Computed values

r2SCAN+rVV10 gives Co(CO)3(NO) adsorbed on methylated amorphous SiO2 (a model of SiOCH), with 2.8 Si-CH3 and 1.4 OH per nm² (1.45 nm² cell) (remark: not checked against measurements; one patch of a glass that a learned potential made; the slab may have a lower form) a ΔE_ads for the molecularly adsorbed state (negative = stable) of -0.51 eV.